r2SCAN+rVV10 predicts that the reaction HfCl4 → HfCl3* + Cl* at a full inhibitor layer of tris(dimethylamino)(methyl)silane (bound by SiMe(NMe2)3 → SiC5H15N2* + C2H6N*; 1.3 per nm²), less one molecule per cell, on clean W(110) (surface cell area 1.48 nm²) has a q_Bader of the reacting W atom at the transition state of 0.11 e, a q_Bader of the reacting Hf atom at the transition state of 1.85 e and a q_Bader of the reacting Cl atom at the transition state of -0.67 e. r2SCAN+rVV10 predicts that the reaction O-WF5* + ZnEt2 → O-WEtF4* + ZnEtF (ligand swap with a co-reactant; following O-H* + WF6 → O-WF5* + HF; the grafted W is bonded to one O of the surface) on α-cristobalite SiO2(101) surface with a single-silanol density of 4.9 nm⁻² (1.63 nm² supercell) has a Bader charge of reacting W (TS) of 3.30 e, a Bader charge of reacting F (TS) of -0.68 e, a Bader charge of reacting Zn (TS) of 0.95 e and a Bader charge of reacting C (TS) of -0.39 e. r2SCAN+rVV10 predicts that the reaction WCl5 → WCl3* + Cl* + Cl* (in which further bonds part too) on clean Ru(0001) (surface cell area 1.01 nm²) has a q_Bader of the reacting W atom at the transition state of 1.61 e and a q_Bader of the reacting Cl atom at the transition state of -0.50 e. r2SCAN+rVV10 gives the reaction Ru(EtCp)2 → Ru(EtCp)* + EtCp* (Ru(EtCp)2 = bis(ethylcyclopentadienyl)ruthenium) on native oxide of tungsten, modeled as amorphous WO3 with 4.1 OH per nm² (surface cell area 1.46 nm²) (remark: one patch of a glass that a learned potential made; the saddle covers only part of the step) a q_Bader of the reacting W atom at the transition state of 2.86 e, a q_Bader of the reacting O atom at the transition state of -1.02 e and a q_Bader of the reacting Ru atom at the transition state of 0.86 e.